Computed values

Compound, System, Method, Remark, Result
amorphous InZnO_x (In/Zn = 1/5), "O atom (bonded to 1 In and 3 Zn at 1.92 to 2.10 Å), defect-free quenched configuration #2", LAK on r2SCAN geometries, such values missed their lab check; a learned potential made the glass, ¹⁷O QCC (C_Q) -1.50 MHz
adsorbed tin cluster of 6 atoms on single-layer MoS2, lowest in energy among the flat-lying isomers, r2SCAN+rVV10, -, d_min(Sn-Sn) in the cluster 2.83 Å; min. distance to a surface sulfur atom 3.08 Å; Q_Bader of the cluster 0.67 e; Hirshfeld net spin population N↑ − N↓ of the cluster 1.2 Bohr magnetons; energy to detach the cluster from the support with its shape held frozen (positive if bound) 1.31 eV
gas-phase reaction Ru(cyclo[CHCHCHCHN])(EtCp) + Si(OH)(OSiH3)3 → Ru(EtCp)(OH) + Si(OSiH3)3(cyclo[NCHCHCHCH]), second reactant: a molecular model of a lone silanol; surface modeled: silica, ωB97X-D3(BJ), -, "activation entropy at 298 K and 1 bar relative to the separated reactants on the singlet surface -248.6 J/(mol K); ΔZPE‡ (singlet, relative to separated reactants) 8.1 kJ/mol"
bilayer of H-WSTe (Te-W-S from the bottom) on MoSe2 sliding from AbA BcB to AbA CaC stacking, "bottom-up stacking notation, uppercase anions, strained into a commensurate 1×1 cell", LDA, not checked against measurements, "in-plane lattice parameter a 3.272 Å; change in the vacuum-to-vacuum electric potential difference, top minus bottom 98.7 mV; 2D ferroelectric polarization (half the magnitude of the out-of-plane dipole change per area on switching) 0.437 pC/m; sliding energy barrier from AbA CaC stacking 25.27 meV per unit cell; sliding barrier per area (initial stacking AbA CaC) 2.726 meV Å⁻²; sliding barrier (out of AbA BcB stacking) 12.73 meV per unit cell"